First-principles data

Task: estimate the optB86b-vdW on r2SCAN geometries result for vacancy-mediated migration of Zr in MoN in Pnma (on the Mo site, paired with a V_Mo, axes b < c < a) (remark: not checked against measurements; the perfect host can distort, which makes this less sure; a structure wasn't relaxed in its final electronic state).
Answer: solute-vacancy binding energy (positive if they attract) 0.49 eV

Task: estimate the PBEsol on r2SCAN geometries result for vacancy-mediated migration of Bi in CoSi$_{2}$ in Fm$\bar{3}$m (substitutional on the Si site, paired with V_Si) (remark: not checked against measurements; the host rearranges differently round the pair and the lone vacancy).
Answer: solute-vacancy binding energy (positive if they attract) 1.58 eV

Task: estimate the optB86b-vdW on r2SCAN geometries result for vacancy-mediated migration of Ti in NbC in Fm$\bar{3}$m (substitutional on the Nb site, paired with V_Nb) (remark: not checked against measurements).
Answer: solute-vacancy binding energy (positive if they attract) -0.06 eV

Task: estimate the PBEsol on r2SCAN geometries result for vacancy-mediated migration of In in V$_{2}$N in P$\bar{3}$1m (on the V sublattice, in a pair with one V vacancy) (remark: not checked against measurements; the host rearranges differently round the pair and the lone vacancy).
Answer: solute-vacancy binding energy (positive if they attract) 0.87 eV

Q: What does optB86b-vdW on r2SCAN geometries give for vacancy-mediated migration of Al in Mo$_{3}$Si in Pm$\bar{3}$n (substitutional on the Mo site, paired with V_Mo) (remark: not checked against measurements)?
A: The solute-vacancy binding energy (positive if they attract) is 0.37 eV.

Q: What does PBEsol on r2SCAN geometries give for vacancy-mediated migration of Sc in RuSi in Pm$\bar{3}$m (substitutional on the Ru site, paired with V_Ru) (remark: not checked against measurements; may not be converged with the cell's size)?
A: The solute-vacancy binding energy (positive if they attract) is 0.38 eV.

Task: estimate the PBEsol on r2SCAN geometries result for vacancy-mediated migration of La in Ru$_{2}$Al$_{3}$ in I4/mmm (substitutional on the Ru site, paired with V_Ru) (remark: not checked against measurements).
Answer: solute-vacancy binding energy (positive if they attract) 1.58 eV

Q: What does r²SCAN give for vacancy-mediated migration of K in RhAl in Pm$\bar{3}$m (substitutional on the Al site, paired with V_Al) (remark: not checked against measurements)?
A: The solute-vacancy binding energy (positive if they attract) is -0.01 eV.